{"compound": "adsorbed CH2CCH2 on Mo(321)", "method": "rev-vdW-DF2", "d_min(C–Mo), adsorbate C to surface Mo [Å]": 2.15, "d_min(H–Mo), adsorbate H to surface Mo [Å]": 2.02, "longest C–H bond in the adsorbed species [Å]": 1.16, "longest intra-adsorbate C-C bond length [Å]": 1.49}
{"compound": "butanal adsorbed on bare β-Mo2N(001)", "system": "coverage 0.69 per nm², intact", "method": "r²SCAN+rVV10", "remark": "the surface is metastable, as it has a lower form", "d_min(C_ads-Mo_surf) [Å]": 2.22, "d_min(O_ads-Mo_surf) [Å]": 2.17, "d_min(H_ads-Mo_surf) [Å]": 2.00, "maximum change in C–O bond length upon adsorption [Å]": 0.184, "maximum change in C–H bond length upon adsorption [Å]": 0.058, "largest change in C–C bond distance upon adsorption [Å]": 0.013}
{"compound": "CO surface species on a Mo5Si3(110) slab with silicon termination", "method": "rev-vdW-DF2", "d_min(C–Mo), adsorbate C to surface Mo [Å]": 2.00, "C–O bond length in the adsorbate [Å]": 1.17}